* trigonal Hf2ZrNb2S10 [P3m1], neutral missing sulfur atom (VS) (site 9 of 10), 45-atom cell, from the pure elements: r²SCAN+D3(BJ) ΔEf 2.1 eV
* tetragonal In3Ga4Sb7 [I-4m2], neutral missing antimony atom (VSb) (site 2 of 4), 28-atom cell, from the pure elements: DFT (PBEsol) ΔEf 2.1 eV
* ScRhZn4 [F-43m], neutral Rh vacancy, 24-atom cell, from the pure elements: HSE06 hybrid DFT (remark: doubtful: it includes the strain energy of another functional's geometry) ΔEf 4.1 eV
* tetragonal Au5AgGa [P4/mmm], neutral missing gold atom (VAu) (12-fold site), 28-atom cell, from the pure elements: DFT (PBEsol) ΔEf 0.8 eV
* Fe6BSi2 [P31m], neutral Si vacancy, 27-atom cell, from the pure elements: HSE06 hybrid DFT (remark: doubtful: it includes the strain energy of another functional's geometry) ΔEf 0.8 eV
* rhombohedral BeHg6Te7 [R3], neutral beryllium self-interstitial (Be_i), 28-atom cell, from the pure elements: HSE06 hybrid DFT (remark: doubtful: it includes the strain energy of another functional's geometry) ΔEf 1.5 eV
* TiNb2Cu [P4mm], neutral Ti-on-Nb antisite (next to 4 Cu, 8 Nb and 2 Ti), 32-atom cell, from the pure elements: r²SCAN+SOC (remark: doubtful: it includes the strain energy of another functional's geometry) ΔEf -0.2 eV
* CrAuSe4 [P2/m], neutral Au vacancy, 24-atom cell, from the pure elements: BEEF-vdW (remark: doubtful: it includes the strain energy of another functional's geometry) ΔEf 1.3 eV